First-principles data

## PdGa2Se4 (I4/m)
r2SCAN+rVV10 results
density: 5.70 g/cm³
energy above competing phases: 17 meV/atom
cohesive energy: 3.63 eV/atom

## HgCl (I4/mmm)
G₀W₀@r2SCAN (with r2SCAN's spin-orbit coupling added) results
calculated least direct gap by G0W0 with spin-orbit coupling: 4.57 eV
calculated excess of the least direct gap over the band gap by G0W0 with spin-orbit coupling: 0.58 eV

## InPS4 (I-4)
optB86b-vdW results
net magnetic moment: 0.00 μB/atom

## SrHfO3 (Pnma)
r²SCAN results
volume: 13.7 Å³/atom

## rhombohedral Mg$_{2}$Pt$_{3}$O$_{8}$ (No. 166)
r²SCAN results
lattice thermal conductivity in its best direction at 300 K by the Boltzmann equation in r2SCAN: 26.20 W/(m K)
free path beyond which half of the heat is carried at 300 K by the Boltzmann equation in r2SCAN: 77.5 nm
mean lattice thermal conductivity with one isotope of each element at 300 K by the Boltzmann equation in r2SCAN: 21.53 W/(m K)
share of the heat-carrying phonons' scattering that is by four-phonon collisions at 300 K by the Boltzmann equation in r2SCAN: 7 %

## rhombohedral La$_{2}$CeO$_{5}$ (No. 166), without spin polarization
r²SCAN results
bulk modulus: 140 GPa

## B19 MoRh (No. 51)
r²SCAN results
volume: 14.5 Å³/atom

## MoTcB2C (P63mc)
time-dependent LDA results
main peak of electron energy loss by TDDFT: 27.2 eV